{"formula": "AgBr₃Fr₂I₃Lu", "sg": "Fmm2", "xc": "HSE06", "remark": "doubtful: it includes the strain energy of another functional's geometry", "energy of mixing ΔE_mix (reference states: Fr₂LuAgBr₆ and Fr₂LuAgI₆, both in space group Fm-3m) [meV atom⁻¹]": 5.349}